PET-OMat-S (machine-learned potential) gives ordered CaMg5Al1.5Ga0.5 [#5] a bulk modulus of 32 GPa.
SevenNet-l3i5 (machine-learned potential) gives Ir3SeSTe4 [Cm] a bulk modulus of 70 GPa.